{"formula": "ScVCd", "sg": "I4mm", "xc": "r²SCAN", "density of states within about 0.2 eV of the Fermi level [states/eV per atom]": 0.736, "mean Fermi velocity [10⁵ m/s]": 2.554}
{"formula": "rock-salt LaSb", "sg": "Fm-3m", "xc": "AM05", "density of states within about 0.2 eV of the Fermi level [states/eV per atom]": 0.158, "mean Fermi velocity [10⁵ m/s]": 5.380}
{"formula": "CdI2-type titanium(IV) telluride", "case": "at 4 GPa", "xc": "PBE+D3(BJ)", "density of states within about 0.2 eV of the Fermi level [states/eV per atom]": 0.468, "mean Fermi velocity [10⁵ m/s]": 4.927, "Drude plasma energy (mean over directions) [eV]": 3.856, "Drude plasma energy (in the basal plane) [eV]": 4.384, "Drude plasma energy (along c) [eV]": 2.483, "resistivity times mean free path, ρλ (mean over directions) [10⁻¹⁶ Ω m²]": 17.93}
{"formula": "silver chromium fluoride (AgCrF3)", "sg": "I4/mcm, no. 140", "case": "↑↓↑↓ spin stacking of (101) planes", "xc": "PBEsol", "density of states within about 0.2 eV of the Fermi level [states/eV per atom]": 0.314, "spin polarisation near the Fermi level [%]": -69.91, "largest spin moment on one atom [μB]": 3.510, "energy relative to the ferromagnetic start [meV per Cr atom]": 138.0}
{"formula": "strontium manganese iron oxide (Sr2MnFeO6)", "sg": "P4/mmm, no. 123", "case": "[110], [001] shear strain component = +2.25%", "xc": "PBEsol", "density of states within about 0.2 eV of the Fermi level [states/eV per atom]": 0.275, "spin polarisation near the Fermi level [%]": 32.14, "largest spin moment on one atom [μB]": 2.791, "energy relative to the unstrained cell [meV/atom]": 1.940, "shear stress [GPa]": 2.538}
{"formula": "tin silicide (SnSi7)", "sg": "P3m1, no. 156", "xc": "r2SCAN+rVV10", "density of states within about 0.2 eV of the Fermi level [states/eV per atom]": 0.063}
{"formula": "hafnium monosilicide (HfSi)", "sg": "Cmmm, no. 65", "xc": "PBEsol", "density of states within about 0.2 eV of the Fermi level [states/eV per atom]": 0.423, "mean Fermi velocity [10⁵ m/s]": 5.185}
{"formula": "TaW2MoC4", "sg": "Amm2", "case": "on the lattice of TaW2MoN4", "xc": "PBEsol", "density of states within about 0.2 eV of the Fermi level [states/eV per atom]": 0.345}
{"formula": "C15 Mo2Zr", "case": "+0.8% uniaxial strain parallel to [110]", "xc": "r2SCAN+rVV10", "density of states within about 0.2 eV of the Fermi level [states/eV per atom]": 0.512}
{"formula": "BaFeO3", "sg": "Pm-3m", "case": "+2.25% shear strain between [001] and [110]", "xc": "r²SCAN", "density of states within about 0.2 eV of the Fermi level [states/eV per atom]": 0.120, "spin polarisation near the Fermi level [%]": 80.76, "largest spin moment on one atom [μB]": 3.288, "energy relative to the unstrained cell [meV/atom]": 2.383, "shear stress [GPa]": 2.782}
{"formula": "titanium tin selenide (TiSn2Se6)", "sg": "C2/m, no. 12", "case": "-0.5% uniaxial strain parallel to [010]", "xc": "LDA", "density of states within about 0.2 eV of the Fermi level [states/eV per atom]": 0.320}
{"formula": "Ni", "sg": "Fm-3m", "case": "-0.75% uniaxial strain along [110]", "xc": "PBEsol", "density of states within about 0.2 eV of the Fermi level [states/eV per atom]": 1.615, "mean Fermi velocity [10⁵ m/s]": 2.939, "spin polarisation near the Fermi level [%]": -79.16, "largest spin moment on one atom [μB]": 0.694, "energy relative to the unstrained cell [meV/atom]": 0.591, "uniaxial stress, positive in tension [GPa]": -2.378, "experimental value": "unstrained Ni (fcc, Fm-3m): ordered moment = 0.6 μB (for Ni, 0 K, neutron diffraction)"}